Q: What does HSE06 hybrid DFT give for niobium at an interstitial site in Si (charge +1, spin 1, about C3v symmetry, nucleus: Si with 4 Si at 2.33 to 2.44 Å and 1 Nb at 2.49 Å, 2.49 Å from the atom with the most spin, mean of 3 alike) (remark: sensitive to the k-mesh; the isotropic part lacks core polarization)?
A: The ²⁹Si principal hyperfine coupling constant (smallest in magnitude) is 14.6 MHz, the middle principal silicon-29 HFC value by magnitude is 15.9 MHz and the ²⁹Si A-tensor eigenvalue of greatest magnitude is 17.7 MHz.